Computed values

1. ZrSnS4 (P2/m, #10), pressure: 1.5 GPa: DFT-LDA mean atomic volume 21 Å³/atom
2. Ga3PAs2 (I-4m2): r2SCAN+rVV10 bulk modulus 79 GPa
3. ordered In0.75Ga0.25Sb0.25As0.75 (Pm, #6), (001)-plane biaxial strain: -0.75%: SCAN calculated band gap 0.0 eV
4. LaAgZnAs2 (P3m1), +5.4% shear strain between [1-100] and [0001]: GGA-PBEsol (remark: without LO-TO splitting) highest optical phonon frequency at Γ 201 cm⁻¹
5. MgAgP (Pnma, #62): GGA-PBE calculated band gap 0.0 eV
6. Sr2OS (R-3m, #166): MACE-MPA-0 (machine-learned potential) E_f -2.4 eV/atom
7. Zr4CN3 (Cmmm, #65), (001)-plane biaxial strain: -0.75%: MACE-MPA-0 (machine-learned potential) total energy per atom referenced to zero strain 2.198 meV/atom, avg. in-plane stress (+ = tension) -3.825 GPa
8. hexagonal NbB2: r2SCAN meta-GGA DOS within ~0.2 eV of E_F 0.329 states/eV per atom, ⟨v_F⟩ 8.416 10⁵ m/s